DFT results

θ-CuGa2 (001), slab thickness = 5.8 Å
functional: DFT-LDA
E_surf: 1.13 J/m2

beta-hafnium molybdate, vanadium-for-molybdenum substitution, site fraction 1/8
functional: HSE06 hybrid DFT
substitutional energy: 0.85 eV

PdAu2In [I-4m2], Mg substituting for In, 1 in 8
functional: DFT (PBEsol)
electronic density of states near the Fermi level (within about 0.4 eV): 0.338 states/eV per atom

YInGaN3 [P21, #4]
functional: r2SCAN meta-GGA
volume: 14.7 Å³/atom

corundum-type titanium(III) oxide (11-20) [R-3c, #167], slab thickness = 10.1 Å
functional: r2SCAN meta-GGA
E_vac − E_VBM: 3.81 eV

ScMnPt2 [P4/mmm, #123]
functional: DFT (PBEsol)
electronic density of states near the Fermi level (within about 0.4 eV): 0.483 states/eV per atom
spin polarization around the Fermi energy: -74.84 %
largest atomic spin magnetic moment: 3.659 μB

BaMgAu (101) [P4/nmm, #129], slab thickness = 15.9 Å
functional: DFT (PBEsol)
calculated band gap E_g: 0.00 eV

K2UO4 [I4/mmm], V substituting for U, 20% V
functional: LDA+U
remark: doubtful: this method may have relaxed the cell to another structure than the given one
largest atomic spin magnetic moment: 0.162 μB

ordered Sc0.5Al0.5N [P-4m2, #115]
functional: optB86b-vdW
volume: 12.4 Å³/atom

Y8BiTe4Se3 [R-3m], S substituting for Se, 1 in 6
functional: r2SCAN meta-GGA
substitutional energy: -0.55 eV

ScZn2Ga2 [I4/mmm], (100) surface, 3.9 Å film
functional: WC
electronic density of states near the Fermi level (within about 0.2 eV): 0.511 states/eV per atom

ordered Zr0.5Ti0.5C (11-20) [R-3m, #166], slab thickness = 8.0 Å
functional: r2SCAN meta-GGA
E_surf: 3.49 J/m2

Y2Ga2Se [C2/m, #12]
functional: r2SCAN meta-GGA
electronic density of states near the Fermi level (within about 0.4 eV): 0.212 states/eV per atom

MnFe6Co7 [P2/m, #10], Ag_Fe defect (site 1 of 3), x_Ag = 16.7%
functional: PBEsol+DMFT
maximum long-time d-shell magnetic moment in the paramagnetic phase: 3.002 μB
maximum short-time (τ = 0) d-shell moment: 3.305 μB

Nb5Mo4Cu [P4/mmm], (101) surface, 9.4 Å film
functional: r²SCAN+SOC
workfunction: 3.57 eV

ordered GaP0.375As0.25Sb0.375 [P3m1, #156], neutral Sb_P defect (site 3 of 3), supercell size: 48 atoms, reference: pure elements
functional: BLYP
remark: doubtful: it includes the strain energy of another functional's geometry
ΔE_f: 1.02 eV